Computed values

## CH3C(CH2)NCCH3 on the Co/Si-terminated (110) surface of CoSi2
optB88-vdW//rev-vdW-DF2 results
remark: the same calculation in rev-vdW-DF2 missed its lab check; the surface itself rearranges
energy of formation from CH4(g), NH3(g) and H2(g): 3.99 eV

## SiH3SiH2SiH2 adsorbed on Si-terminated Mo3Si(110) precovered with 8.9 Cl per nm², 1.35 nm² cell
optB88-vdW//rev-vdW-DF2 results
remark: the same calculation in rev-vdW-DF2 missed its lab check on clean surfaces; the surface itself rearranges; the layer rearranges into a higher form than its reference, and a lower one may exist; an adsorbed state may be short-lived
formation energy relative to SiH4(g) and H2(g): 0.37 eV

## Sb on Si's site near the interface of pseudomorphic Si0.75Ge0.25 on Si(001), 2.0 Å into the Si from interface 1, at a site bonded to 4 Si, Fermi level at the VBM of Si0.75Ge0.25, against rhombohedral Sb and Si
HISS results
remark: one site in one model; not checked against measurements
defect formation energy E_f for q = +1: 0.07 eV

## atomic H adsorbed on Al-terminated θ-CuAl2(001) precovered with 1.1 iPr-amd per nm², 1.83 nm² cell, iPr-amd: N,N'-diisopropylacetamidinate
rev-vdW-DF2 results
remark: this method missed its lab check on clean surfaces
energy of formation from H2(g): -0.19 eV

## atomic H on Al–Ni-terminated NiAl(110) in the presence of 12.8 preadsorbed H per nm², 0.94 nm² cell
rev-vdW-DF2 results
remark: this method missed its lab check on clean surfaces
energy of formation from H2(g): -0.02 eV
ΔE_ads relative to the clean surface (positive = weaker adsorption): 0.28 eV

## N replacing O near the interface of an amorphous SiO2 layer on amorphous InGaZnO4, 2.5 Å into the amorphous InGaZnO4 from interface 1, at a site bonded to 1 Ga + 1 In + 1 Zn, Fermi level at the VBM of amorphous InGaZnO4, against N2 molecules and O2 molecules
HISS results
remark: one site in one model; not checked against measurements
defect formation energy E_f for q = 0: 4.91 eV
defect formation energy E_f for q = -1: 7.24 eV

## near-interfacial F_i defect in an a-HfO2/a-InGaZn4O7 stack, 4.6 Å into the amorphous HfO2 from interface 1, bonded to 2 Hf at charge +1, bonded to 3 Hf at charge -1, Fermi level at the VBM of amorphous InGaZn4O7, against F2 molecules
HISS results
remark: one site in one model; not checked against measurements
defect formation energy E_f for q = -1: 0.26 eV

## an O vacancy near the interface of amorphous La2O3 on amorphous SiO2, 2.2 Å into the amorphous La2O3 from interface 2, at a site bonded to 4 La, Fermi level at the VBM of amorphous La2O3, against O2 molecules
r2SCAN meta-GGA results
remark: one site in one model; not converged with the cell's size; a lower structure may be missing; not checked against measurements
defect formation energy E_f for q = +2: 0.15 eV

## near-interface Si_C defect in SiO2/4H-SiC(1-100), 2.1 Å into the 4H-SiC from interface 2, at a site bonded to 4 Si, Fermi level at the VBM of 4H-SiC, against Si and graphite
r2SCAN meta-GGA results
remark: one site in one model; not checked against measurements
defect formation energy E_f for q = +1: 4.39 eV
defect formation energy E_f for q = 0: 4.48 eV

## CH2CHC adsorbed on the ZrAl3(110) surface, D0₂₃ structure, Al-terminated
rev-vdW-DF2 results
remark: this method missed its lab check
formation energy relative to CH4(g) and H2(g): 3.18 eV

## CH2C(O)CHC/Ni2Al3(10-11) (Al-terminated)
rev-vdW-DF2 results
remark: this method missed its lab check
energy of formation from CH4(g), H2O(g) and H2(g): 2.59 eV

## Ge vacancy near the interface between SiO2 and relaxed Si0.25Ge0.75(001), 4.7 Å into the Si0.25Ge0.75 from interface 2, at a site bonded to 3 Ge + 1 Si, Fermi level at the VBM of Si0.25Ge0.75, against Ge
r2SCAN meta-GGA results
remark: one site in one model; includes a wider rearrangement of the stack; not converged with the cell's size; a broken-symmetry spin state; not checked against measurements
defect formation energy E_f for q = -2: 3.47 eV